Computed values

TPSS gives a two-dimensional structure of ordered WS$_{0.5}$Se$_{1.5}$ (+1.6% uniaxial strain in its plane, at right angles to a shortest lattice vector) (remark: doubtful) a VBM depth below vacuum of 5.4 eV.
TPSS gives MoWTe4 (P-6m2) an electron effective mass m* of 0.45 mₑ.